Computed values

| compound | case | method | remark | ΔΔE_ads vs. clean surface (positive = weaker binding) [eV] |
|---|---|---|---|---|
| Rh(acac)(CO)2 adsorbed on Rh(211) precovered with 7.9 NH per nm² | 1.78 nm² cell, acac: acetylacetonate | rev-vdW-DF2 | this method missed its lab check on clean surfaces; an adsorbed state may be short-lived; it binds differently on the clean surface | 2.29 |